{"compound": "bare (001)-oriented C54 TiSi2 compared to amorphous SiO2 having 4.1 OH sites per square nanometer", "system": "initial uptake of MoCl5 after the inhibitor pyridine (100 Pa; a full layer wherever it stays), 10 Pa precursor partial pressure", "method": "transition-state theory on r²SCAN+rVV10 (no better than guessing on published processes)", "remark": "this method missed its lab check on sticking probabilities; first steps on ideal surfaces, not a film's selectivity; one patch of a glass that a learned potential made; the slab has a lower form; this approach missed its lab check on selectivity; uptake on SiO2 may be too low; uptake on TiSi2(001) is rough", "log10 of the uptake rate on TiSi2(001) over that on SiO2 (250 °C)": 1.0, "log10 of the uptake rate on TiSi2(001) over that on SiO2 (400 °C)": 1.8}